DFT results

Within optB88-vdW//rev-vdW-DF2, an adsorbate layer of Al(CH$_{3}$) on Ni$_{2}$Al$_{3}$(10-11) with Al termination (1.21 nm² cell) (remark: not checked against measurements; at best metastable in rev-vdW-DF2; a forced packing, past saturation) is found to have an average formation energy per adsorbate at a coverage of 11.6 nm⁻², relative to bulk Al and gas-phase CH$_{4}$ and H$_{2}$ of 0.64 eV.
Within RPBE//rev-vdW-DF2, CHC overlayer on Ir(100) (1.19 nm² cell) (remark: the surface itself rearranges; a forced packing, past saturation) is found to have an integral formation energy per adsorbate at 10.1 nm⁻², CH$_{4}$(g)/H$_{2}$(g) references of 3.67 eV.
Within optB88-vdW//rev-vdW-DF2, NH overlayer on Rh(100) (1.16 nm² cell) (remark: the surface itself rearranges) is found to have an integral formation energy per adsorbate at 12.0 nm⁻², NH$_{3}$(g)/H$_{2}$(g) references of 0.28 eV and an integral formation energy per adsorbate at 13.8 nm⁻², NH$_{3}$(g)/H$_{2}$(g) references of 0.36 eV.
Within r2SCAN+rVV10//rev-vdW-DF2, O adatoms on Al/Cu-terminated η2-CuAl(001), axes b < c < a (1.23 nm² cell) (remark: not checked against measurements; lies above a mixture of thinner and denser layers in rev-vdW-DF2) is found to have an E$_{f}$ per adsorbate at 2.4 nm⁻² (average, referenced to O$_{2}$(g)) of -3.85 eV.
Within rev-vdW-DF2, an adlayer of CN on Al/Cu-terminated θ-CuAl$_{2}$(101) (1.41 nm² cell) (remark: not checked against measurements; the surface itself rearranges; lies above a mixture of thinner and denser layers in rev-vdW-DF2) is found to have a Ē_f per adsorbate (θ = 2.8 nm⁻², zero of energy: CH$_{4}$(g), NH$_{3}$(g), H$_{2}$(g)) of 2.38 eV.
Within rev-vdW-DF2, an adlayer of ZrCp on Al-terminated D023-ZrAl3(110) (2.45 nm² cell) (remark: not checked against measurements) is found to have an average formation energy per adsorbate at a coverage of 3.7 nm⁻², relative to bulk Zr and gas-phase CH$_{4}$ and H$_{2}$ of 3.83 eV and an average formation energy per adsorbate at a coverage of 4.1 nm⁻², relative to bulk Zr and gas-phase CH$_{4}$ and H$_{2}$ of 4.02 eV.
Within rev-vdW-DF2, oxygen adatom layer on the RuAl(110) surface exposing both aluminum and ruthenium (1.01 nm² cell) (remark: not checked against measurements; the surface itself rearranges; at best metastable in rev-vdW-DF2; lies above a mixture of thinner and denser layers in rev-vdW-DF2; may be far too high, as forms that rebuild the surface were set aside) is found to have an E$_{f}$ per adsorbate at 12.8 nm⁻² (average, referenced to O$_{2}$(g)) of -3.03 eV.
Me-amd/CoSi$_{2}$(110) (Co/Si-terminated) (1.62 nm² cell, Me-amd: N,N'-dimethylacetamidinate) was studied in r2SCAN+rVV10//rev-vdW-DF2 (remark: not checked against measurements), where its Ē_f per adsorbate (θ = 0.6 nm⁻², zero of energy: CH$_{4}$(g), NH$_{3}$(g), H$_{2}$(g)) equals 3.10 eV, its Ē_f per adsorbate (θ = 1.2 nm⁻², zero of energy: CH$_{4}$(g), NH$_{3}$(g), H$_{2}$(g)) equals 3.15 eV, its Ē_f per adsorbate (θ = 1.9 nm⁻², zero of energy: CH$_{4}$(g), NH$_{3}$(g), H$_{2}$(g)) equals 3.22 eV, its Ē_f per adsorbate (θ = 2.5 nm⁻², zero of energy: CH$_{4}$(g), NH$_{3}$(g), H$_{2}$(g)) equals 3.26 eV, its Ē_f per adsorbate (θ = 3.1 nm⁻², zero of energy: CH$_{4}$(g), NH$_{3}$(g), H$_{2}$(g)) equals 3.41 eV and its Ē_f per adsorbate (θ = 3.7 nm⁻², zero of energy: CH$_{4}$(g), NH$_{3}$(g), H$_{2}$(g)) equals 3.74 eV.
Within RPBE//rev-vdW-DF2, an adlayer of EtCp on Al-terminated NiAl(100) (1.49 nm² cell) (remark: not checked against measurements) is found to have an integral formation energy per adsorbate at 0.7 nm⁻², CH$_{4}$(g)/H$_{2}$(g) references of 6.81 eV, an integral formation energy per adsorbate at 1.3 nm⁻², CH$_{4}$(g)/H$_{2}$(g) references of 6.86 eV, an integral formation energy per adsorbate at 2.0 nm⁻², CH$_{4}$(g)/H$_{2}$(g) references of 7.00 eV, an integral formation energy per adsorbate at 2.7 nm⁻², CH$_{4}$(g)/H$_{2}$(g) references of 7.25 eV, an integral formation energy per adsorbate at 3.3 nm⁻², CH$_{4}$(g)/H$_{2}$(g) references of 7.78 eV and an integral formation energy per adsorbate at 4.0 nm⁻², CH$_{4}$(g)/H$_{2}$(g) references of 8.21 eV.